DFT results

| Formula | Space group | Case | Theory | Remark | Result |
|---|---|---|---|---|---|
| dangling bond of Ge3≡Ge• type near the Ge(001)/GeO₂ interface | - | 1.5 Å into the Ge from interface 2, total charge 0, reaction: Ge• + H2 → Ge-H + H | HISS | one path at one site in one model; not checked against measurements | reaction energy at infinite separation of reactants and products 1.34 eV |
| α-cristobalite SiO₂(101) with a single-silanol density of 4.9 nm⁻² | - | reaction La-O-H* + GaMe3 → La-O-GaMe2* + CH4 (next cycle's ligand exchange; following O-H* + LaCp3 → O-La(C5H5)2* + CpH and then O-La(C5H5)2* + H2O → O-La(C5H5)(OH)* + CpH and then O-La(C5H5)(OH)* + H2O → O-La(OH)2* + CpH; the grafted La is bonded to two O and two OH of the surface), periodic cell with a 1.63 nm² cross section | rev-vdW-DF2//r²SCAN+rVV10 | r2SCAN+rVV10 missed its lab check on barriers; the starting surface has a lower form | transition-state energy above the adsorbed reactants 1.28 eV; TS energy relative to isolated reactants 0.12 eV; transition-state energy relative to the adsorbed products 1.30 eV |
| wurtzite AlN | P63mc | Ag on Al's site, charge +1, spin 3/2, about C3v symmetry, nucleus: Al with 4 N at 1.87 to 1.89 Å, 3.17 Å from the atom with the most spin, mean of 6 alike | HSE | - | ²⁷Al quadrupolar coupling constant -2.99 MHz; EFG asymmetry (V_xx − V_yy)/V_zz 0.87; net unpaired spin inside the atomic Voronoi polyhedron 0.003 electrons; l = 0 projected spin population in the atom's PAW sphere -0.002 electrons; p-orbital spin population in the atom's PAW sphere -0.003 electrons; d-orbital spin population in the atom's PAW sphere 0.004 electrons |
| iron (Fe) | No. 229 | shear plane (112), shear direction [111̄], remaining stresses zero | GGA-PBEsol | past the first instability in PBEsol | cell magnetic moment M_tot (1 atoms, 24.5% shear strain) 2.2 μ_B; cell magnetic moment M_tot (1 atoms, 28% shear strain) 2.2 μ_B; cell magnetic moment M_tot (1 atoms, 31.5% shear strain) 2.2 μ_B; cell magnetic moment M_tot (1 atoms, 35% shear strain) 2.18 μ_B; cell magnetic moment M_tot (1 atoms, 38.5% shear strain) 2.13 μ_B |
| CoCp(CO)2 adsorbed on bare In0.5Ga0.5As(110) | - | associative (non-dissociative) adsorption at 0.69 nm⁻² | r²SCAN+rVV10 | the alloy is an ordered stand-in | net atoms-in-molecules (Bader) charge on the adsorbate 0.13 e; adsorption-induced vacuum level shift -0.96 eV |
| amorphous GaZnO_x (Ga/Zn = 2/1) | - | Ga atom (bonded to 5 O; to 4 O without the defect; 3.88 Å from the defect) at interstitial H (charge -1; as a hydroxyl; nearest metals Ga at 2.5 Å, Zn at 2.5 Å, Zn at 2.5 Å, Zn at 2.6 Å and Ga at 2.7 Å) | HSE06 on r²SCAN geometries | such values missed their lab check; a learned potential made the glass; metals trap two of the electrons; includes a lasting rearrangement of the glass | NQCC C_Q for Ga-71 20.6 MHz |
| C-doped antipolar Pbca Hf₀.₅Zr₀.₅O₂ (3.12% of anion sites) with charge-compensating vacancies on 3.12% of the O sites | - | zero pressure, one Hf₁₆Zr₁₆C₂O₆₀ SQS | r²SCAN+rVV10 | - | mean Bader charge on Hf atoms 2.70 e; mean Bader charge on Zr atoms 2.64 e; mean Bader charge on O atoms -1.36 e; mean Bader charge on C atoms -1.95 e |
| B1 magnesium oxide | - | Ti-on-Mg substitution (Ti(Mg)), defect charge +1, spin moment 1 μ_B, 1×10²⁰ defects per cm³, phonon-electron scattering not included | PBEsol (partly with r²SCAN force constants) + T-matrix and Boltzmann transport | the same calculation in r2SCAN missed its lab check on dopants that give free carriers; the defect's scattering is probably a little low; leaves out scattering by the defect's spin or reorientation; sensitive to a small gap between the defect's levels | lattice thermal conductivity at 300 K with defect scattering from force-constant changes only 50.1 W/m-K |
| amorphous Ga-Zn oxide (Ga:Zn = 1:2) | - | O atom (bonded to 2 Ga and 2 Zn; 2.98 Å from the defect) at an O vacancy holding one H (charge +1; as H on metal; the missing O was bonded to 2 Ga and 1 Zn; nearest metals Zn at 1.9 Å, Ga at 2.0 Å, Ga at 2.4 Å, Zn at 3.2 Å and Ga at 3.3 Å) | r²SCAN | such values missed their lab check; a learned potential made the glass; the sign means little, as η is near 1 | C_Q (e²qQ/h) of ¹⁷O 2.40 MHz; electric-field-gradient (EFG) asymmetry η 0.97 |
| a-TiSi₂O₆ | - | one He atom, at one cell's bottleneck, in a ring of 1 Ti, 7 Si and 8 O atoms, centred 1.73 Å from the nearest atom of the undisturbed glass, closest contact He to O 2.40 Å | PBE0-D3(BJ) on r²SCAN+rVV10 geometries | not checked against measurements; a learned potential made the glass | E_a for permeation (highest transition state on the easiest route through the glass vs. the free gas) 0.24 eV; activation energy for diffusion, from the most stable site to the top of the easiest path through the glass 0.29 eV |
| purple plague (AuAl₂) | No. 225 | vacancy-assisted Ir migration, Al-site substitutional–vacancy pair, vacancy also on the Al site | optB86b-vdW on r²SCAN geometries | not checked against measurements; activation energies built on it missed their lab check | migration barrier in all three dimensions 1.78 eV; highest saddle-point energy for solute jumps, relative to the most stable solute–vacancy pair 1.78 eV |
| an extra C atom in amorphous W36Si14N50 | - | mean over cells, no tunneling | RPBE + harmonic transition-state theory on rescaled r²SCAN geometries and vibrations | not checked against measurements; a cell of the glass isn't fully settled; the settled glass's own saddles weren't calculated, which makes the barrier unsure; a most stable site has a host atom moved to another place, and a lower one may have been missed; the glass itself settled at a site, which makes this unsure; the glass itself settled at a saddle, which makes this unsure; leaves out a cell with no converged saddle; for H in metallic glasses such barriers are mostly above the measured ones; a learned potential made the glass; may be off by several orders of magnitude | log10 of the diffusion coefficient in m²/s at 25 °C -60.7; log10 of the diffusion coefficient in m²/s at 100 °C -49.9; log10 of the diffusion coefficient in m²/s at 400 °C -30.6 |
| amorphous GaZnO_x (Ga/Zn = 1/5) | - | O atom (neighbours Ga at 1.91 Å (which has 3 O), Zn at 1.92 Å (3 O), Zn at 2.04 Å (4 O), Zn at 2.33 Å (5 O); 3.12 Å from the defect) at an O vacancy holding one H (charge 0; as H on metal; the missing O was bonded to 1 Ga and 2 Zn; nearest metals Ga at 1.8 Å, Zn at 1.9 Å, Zn at 1.9 Å, Zn at 3.2 Å and Zn at 3.3 Å) | r²SCAN | not checked against measurements; a learned potential made the glass; it may ionize in a larger cell; this form is never the stable one in HSE06 | ¹⁷O isotropic hyperfine coupling constant -93.0 MHz; principal value of A(¹⁷O) with the smallest magnitude -82.0 MHz; principal ¹⁷O hyperfine coupling constant of intermediate magnitude -82.0 MHz; principal ¹⁷O HFCC (largest in magnitude) -117 MHz |
| gas-phase TS for protolytic formation of Rh(CH₃O)₂F₄ from Rh(CH₃O)F₅ and CH₃OH with release of HF | - | quartet spin surface | ωB97X-D3(BJ) | - | Rh-F distance (breaking bond) 2.69 Å; bond order (Mayer) of the Rh–F bond undergoing cleavage 0.14; H-O distance (breaking bond) 1.71 Å; bond order (Mayer) of the H–O bond undergoing cleavage 0.05; d(Rh–O) of the forming bond 2.91 Å; Mayer bond order between the bond-forming Rh and O atoms 0.09 |
| a Si vacancy with added 2 H near the interface of pseudomorphic Si0.75Ge0.25 on Si(001) | - | 3.4 Å into the Si0.75Ge0.25 from interface 1 | HSE | one site in one model | net spin magnetic moment in charge state 0 0.00 μ_B |
| unfunctionalized RuAl(110) | - | ordered monolayer of the carboxylic acid C12H24O3 (R-COOH → RCOO* + ½ H2, R = 11-hydroxyundecyl) | rev-vdW-DF2 | not checked against measurements; r2SCAN+rVV10's magnetism here may be an artefact; a small difference, which magnifies errors | energy change per molecule added on taking the packing density from 3.19 to 3.99 per nm² (negative if energy is released) -2.4 eV; energy change per molecule added on taking the packing density from 3.99 to 5.32 per nm² (negative if energy is released) -3.2 eV |
| reaction Ta(HN(CH3)2)(N(CH3)2)2(NH)* → Ta(N(CH3)2)2(NH)* + HN(CH3)2* on N-terminated ε-TaN(10-11) | - | - | optB88-vdW//rev-vdW-DF2 | this method puts whole depositions too far uphill | ΔE of reaction with adsorbates at infinite separation -1.10 eV |
| AlSc | No. 221 | vacancy-assisted Mo migration, Mo_Sc + V_Sc start, lowest-energy pair with Mo on the Al site, rich limits from the elemental phases or spontaneous vacancy formation, competing phases ignored | RPBE on r²SCAN geometries | the same calculation in r2SCAN missed its lab check; the whole cell distorts, so it may depend on the cell's size; diffusion in real samples may be far faster | activation energy of diffusion with equilibrium vacancies, Sc-rich 2.21 eV; activation energy of diffusion with equilibrium vacancies, Al-rich 1.34 eV |
| unsupported 6-cation-layer (100) slab cleaved from ferroelectric o-Hf₀.₅Zr₀.₅O₂ (Pca21) | - | P ∥ c, alternating Hf/Zr planes, ε_biaxial = +3%, clean | one-shot HSE06 on r²SCAN+rVV10 orbitals and geometries | not checked against measurements; it may have no barrier to the lower form; only metastable; the k-mesh can miss a band edge | bulk-referenced electron affinity (positive polarization face) 2.62 eV |
| gas-phase dissociative ionization e⁻ + SeMe(NiPr2) → SeMe + NiPr2⁺ (rearranged) + 2 e⁻ | - | - | B2GP-PLYP-D3(BJ)//ωB97X-D3(BJ) | not checked against measurements | thermochemical onset at 0 K 6.55 eV |
| B/P co-doped amorphous silica (3 B and 2 P per 14 Si, Si₂₈B₆P₄O₇₅ supercell) | - | reaction P-O + HCl → P-Cl + H-O of one molecule with one P-O bond, mean from a sample of 3 typical bonds | r²SCAN on r²SCAN+rVV10 geometries | the same calculation in r2SCAN+rVV10 missed its lab check on reaction energies; the glass is a bond-switching model | energy of the product minus that of the free molecule plus the empty glass 0.83 eV |
| monoclinic zirconia | - | La-on-Zr substitution (La(Zr)), total spin moment of 1 μB in the 0 charge state and 0 μB in the -1 charge state | DD-r²SCAN | the same atoms are lower as another defect; from an extrapolated curve; such barriers missed their lab check, and real ones can be far lower | E_b (Marcus), electron capture, q = 0 2.12 eV |
| monoclinic (P21/c) HfO2 with La on 6.25% of the cation sites and compensating vacancies on 1.56% of the O sites, with the dopants filling adjacent cation planes in turn, normal to the polar phase's b axis | - | stress-free, Hf30La2O63 cell | r²SCAN+rVV10 | - | ECN(La) 6.3; average bond length l_av of La 2.374 Å; ECN(Hf) 6.6; average bond length l_av of Hf 2.125 Å; ECN(O) 3.3; average bond length l_av of O 2.132 Å |
| BAs | F-43m | in shear on (001) along [100], other stresses relaxed | r²SCAN | - | separation of the boron–arsenic neighbours most extended by the load when sheared to 17.5% strain 2.174 Å; separation of the boron–arsenic neighbours most extended by the load when sheared to 21% strain 2.193 Å; separation of the boron–arsenic neighbours most extended by the load when sheared to 24.5% strain 2.217 Å; separation of the boron–arsenic neighbours most extended by the load when sheared to 28% strain 2.240 Å; separation of the boron–arsenic neighbours most extended by the load when sheared to 31.5% strain 2.263 Å; separation of the boron–arsenic neighbours most extended by the load when sheared to 35% strain 2.287 Å |
| corundum-type gallium oxide | - | Ni-on-Ga substitution (Ni(Ga)) | HSE | a charge may not be stable; the carriers may be the host's own; a further charge may be stable; this method missed its lab check | highest stable charge q 2 e |
| scission of the Si-N bond of Si(NH₂)₂(OH)-NH₂ (a Si3N4 model cluster) by H₂PO₄⁻ in aqueous solution | - | microsolvated by 3 extra waters, 1 mol/L etchant, associative route | r²SCAN-D4/SMD//B3LYP-D4 | this method missed its lab check; ωB97M-V's Si-N barriers are far below those from measured etch rates | Gibbs free energy of activation ΔG‡ at 25 °C for the greatest climb from the reactants or any previously reached minimum 21.5 kJ/mol; base-10 logarithm of the per-bond Eyring rate in s⁻¹ at 25 °C and an etchant concentration of 1 mol L⁻¹ 9.0 |
| diniobium nitride (Nb₂N) | No. 162 | vacancy-assisted Sn migration, Nb-site substitutional–vacancy pair, vacancy also on the Nb site | r²SCAN | this method missed its lab check | diffusion activation energy at constant vacancy concentration 2.86 eV |
| the reaction Ru(Me-amd)2(CO)2* + O* → Ru(Me-amd)(CO)2* + CH3NC(CH3)(O)NCH3* on Ru(10-15) precovered with 5.9 O per nm² | - | 1.69 nm² cell, Me-amd: N,N'-dimethylacetamidinate | harmonic transition-state theory on rev-vdW-DF2 | this method missed its lab check on clean surfaces' barriers; the layer rearranges into a higher form than its reference, and a lower one may exist; the search may have missed a lower arrangement of the layer; the path's real top is probably higher; only an estimate, as no saddle converged; may be too fast, as any rise to the separated fragments isn't counted | log10 of the forward reaction rate per site in s⁻¹ at unit coverages and 200 °C -1.8; log10 of the forward reaction rate per site in s⁻¹ at unit coverages and 300 °C 0.5; log10 of the forward reaction rate per site in s⁻¹ at unit coverages and 400 °C 2.2 |
| OSG (SiCOH) with one methyl group per three Si atoms (modeled as Si₃₀C₁₀O₅₅H₃₀) | - | reaction Si-CH3 + H2S → Si-SH + CH4 of one molecule with one Si-CH3 bond, in the product state for a single 1.84 Å bond selected for its low transition-state energy, attacked Si coordinated by 3 O and 1 C, leaving C by 3 H and 1 Si at 109°, 111° and 112° to that bond | r²SCAN+rVV10 | the glass is a bond-switching model | Si–S distance (attacked atom to the molecule's S) 2.12 Å |
| a-GeS₂ | - | reaction Ge-S + HCl → Ge-Cl + H-S of one molecule with one Ge-S bond, one typical bond, r = 2.21 Å, θ(Ge–S–Ge) = 98°, nearest neighbors of attacked Ge: 4 S, of leaving S: 2 Ge | r²SCAN on r²SCAN+rVV10 geometries | not checked against measurements; a learned potential made the glass | pre-reactive complex energy relative to the separated reactants (free molecule and empty glass) 0.50 eV |
| diamond cubic silicon | No. 227 | complex of B at a substitutional site and a native Si interstitial (B(Si)–Siᵢ), total spin moment of 0 μB in the +1 charge state and 1 μB in the 0 charge state | r²SCAN | one charge is never the lowest (negative U); from an extrapolated curve; such barriers missed their lab check, and real ones can be far lower | classical barrier to electron trapping by the defect in charge state +1, from configuration-coordinate curves 0.17 eV; E_b (Marcus), electron capture, q = +1 0.11 eV; E_b (Marcus), hole capture, q = 0 0.00 eV |
| the aqueous cleavage of the Si-O bond of Si(OSiH3)F2-OSiH3 (a cluster model of SiO2) by HF2⁻ | - | 6 further explicit waters, etchant at 1 mol/L, associative path | PBE0-D3(BJ)/SMD//B3LYP-D4 | this method missed its lab check | Gibbs free energy of activation ΔG‡ at 25 °C for the greatest climb from the reactants or any previously reached minimum 41.9 kJ/mol; base-10 logarithm of the per-bond Eyring rate in s⁻¹ at 25 °C and an etchant concentration of 1 mol L⁻¹ 5.4 |